We ran r2SCAN+rVV10 on a lone Pb ad-atom directly on AlN(10-10), with no layer in between (remark: this method missed its lab check on metal adatoms) and found that its energy of adsorption from the free atom (negative for stable adsorption) is -2.559 eV.

When Pt₁ on 3% biaxially strained (tensile) monolayer WS2 is calculated with HSE06+D3(BJ)//r2SCAN+rVV10 (remark: the same calculation in r2SCAN+rVV10 missed its lab check on metal adatoms), the energy of adsorption from the free atom (negative for stable adsorption) is -2.917 eV.

When an Y adatom on Ru(0001) is calculated with RPBE (remark: the same calculation in r2SCAN+rVV10 missed its lab check on metal adatoms), the energy of adsorption from the free atom (negative for stable adsorption) is -5.282 eV.

We ran r2SCAN+rVV10 on a single Ir adatom on Pd(111) (remark: this method missed its lab check on metal adatoms; the slab's magnetism may be an artefact) and found that its energy of adsorption from the free atom (negative for stable adsorption) is -4.542 eV.

When an Al adatom on Cu(110) is calculated with DFT (PBEsol) (remark: the same calculation in r2SCAN+rVV10 missed its lab check on metal adatoms), the energy of adsorption from the free atom (negative for stable adsorption) is -4.150 eV.

We ran RPBE on a single Ti adatom on Ti(0001) at −3% biaxial strain (remark: the same calculation in r2SCAN+rVV10 missed its lab check on metal adatoms; the clean slab's structure differs between functionals) and found that its energy of adsorption from the free atom (negative for stable adsorption) is -4.300 eV.

We ran r2SCAN+rVV10 on an isolated Cu adatom on a 1T-HfSe2 monolayer (remark: this method missed its lab check on metal adatoms; may depend on the cell and k-mesh) and found that its energy of adsorption from the free atom (negative for stable adsorption) is -2.899 eV.

We ran r2SCAN+rVV10 on a Na adatom on W(100) (remark: this method missed its lab check on metal adatoms; the program warned about an electronic state; the slab's magnetism may be an artefact) and found that its energy of adsorption from the free atom (negative for stable adsorption) is -2.225 eV.